DFT results

formula	space group	system	functional	density of states within about 0.4 eV of the Fermi level [states/eV per atom]
IrCo2AgAl4	C2/m	R-3m configuration	r²SCAN	0.530